Calculated properties

* interstitial hydrogen in amorphous indium hafnium oxide (In:Hf = 5:1), charge -1, with H bonded to In at 1.80 Å, Hf at 2.06 Å, and 2.34 Å from the nearest O: r2SCAN meta-GGA (remark: a learned potential made the glass; this method's wavenumbers just missed their lab check) highest harmonic wavenumber of H 1755 cm-1, q_Bader(H) -0.50 e